DFT results

Sn4AuPd6Cu(10-10) slab [P-3m1], 7.8 Å thin film by rev-vdW-DF2 (remark: doubtful: it includes the strain energy of another functional's geometry) => surface energy σ 1.0 J m⁻²
GaNaGeO4 [I-4], neutral interstitial O, 35-atom supercell, referenced to the pure elements by r2SCAN => defect formation enthalpy ΔHf 1.6 eV